Calculated properties

| compound | symmetry | system | functional | remark | result |
|---|---|---|---|---|---|
| Co4Ag3Al | #8 | - | LDA | - | net moment 0.66 μB per atom |
| Pb3SSe2 | #164 | biaxial ε∥ = -1.5%, (0001) plane | GGA-PBEsol | - | energy relative to the unstrained cell 3.138 meV/atom; mean in-plane stress, positive in tension -1.187 GPa |
| Ca4RuO6 | #167 | uniaxial ε_[0001] = -2.4%, ε⊥ = 0 | r²SCAN | doubtful: the gap is so narrow that the bands may be crossed or inverted | theoretical band gap 0.14 eV |
| MgMn2B2 | #139 | - | GGA-PBEsol | - | bulk modulus 211 GPa |